DFT results

NbTi on amorphous ZrO2 by r2SCAN (remark: a learned potential made the glass) → work function of the separated electrode 3.69 eV, unrelaxed work of separation 4.07 J/m2
Ni3ZnAl6 (P-3m1) by PBEsol → bulk modulus 128 GPa